Computed values

clean β-Ga2O3(010) slab, surface Ga atom (bonded to 3 O, and to O of the adsorbate; 0.2 Å below the adsorbate-free surface's top heavy atom) beside reacted MoO2Cl2 (split into ClMoO2 (on Ga and O) and Cl (on Ga)), surface concentration Γ = 0.73 nm⁻² | r2SCAN ΔSCF on r2SCAN+rVV10 geometries (remark: its lab check passed, but had no case like this; the surface is metastable, as it has a lower form; its calibration, in a metal, may not carry over; other products may be lower) | E_B(Ga 2p3/2) (adsorbate-free surface E_vac = 0, calibrated to one experimental line) 1122.97 eV